Calculated properties

orthorhombic Ag5SbS4Br2 (Amm2, No. 38) by r²SCAN -> energy offset between the first and second valence bands 0.00 eV
tetragonal MoPt2 (I4/mmm, No. 139) by r²SCAN -> Fermi-level density of states 0.65 per eV per atom